DFT results

crystal, symmetry, case, method, remark, result
Co-Cu-Al compound Co3CuAl2, #99, +3% biaxial strain in the (001) plane, optB88-vdW, -, "density of states within about 0.2 eV of the Fermi level 0.812 states/eV per atom; spin polarisation near the Fermi level -39.45 %; largest spin moment on one atom 1.353 μB; energy relative to the unstrained cell 8.314 meV/atom; mean in-plane stress, positive in tension 3.717 GPa"
Au-Cu-In compound AuCuIn4, #97, -, r2SCAN meta-GGA, -, "density of states within about 0.2 eV of the Fermi level 0.356 states/eV per atom; Drude plasma energy (mean over directions) 8.081 eV; Drude plasma energy (in the basal plane) 7.823 eV; Drude plasma energy (along c) 8.574 eV; resistivity times mean free path, ρλ (mean over directions) 9.369 10⁻¹⁶ Ω m²; resistivity times mean free path, ρλ (in the basal plane) 10.15 10⁻¹⁶ Ω m²"
Mg-Hf-Rh-In compound Mg2HfRh4In, #123, -, HSE06 hybrid DFT, "doubtful: the average over energy may be far from the value at the Fermi level itself, and can even change the other way", density of states within about 0.2 eV of the Fermi level 0.154 states/eV per atom
IrAgCu3, Cm, +2.4% biaxial strain in the (001) plane, r²SCAN+rVV10, -, density of states within about 0.2 eV of the Fermi level 0.549 states/eV per atom